DFT results

| Crystal | Symmetry | System | Functional | Result | experimental value |
|---|---|---|---|---|---|
| Ga4PN3 | P-43m, no. 215 | - | PBE+D3(BJ) | theoretical band gap 0.0 eV | - |
| ordered Zr0.25Ti0.75O2 | Cmmm, no. 65 | neutral Zr_Ti (site 1 of 2), 24-atom cell, from the pure elements | SevenNet-l3i5 (machine-learned potential) | defect formation enthalpy ΔH_f -0.6 eV | - |
| α-quartz GeO2 | - | - | hybrid DFT (HSE06) | theoretical band gap 5.1 eV | band gap = 6.6 eV (hexagonal, quartz type) |
| Au2Th | P6/mmm, no. 191 | - | DFT (r2SCAN) | mean density of states in a window of roughly ±0.4 eV centred on E_F 0.628 states/eV per atom | - |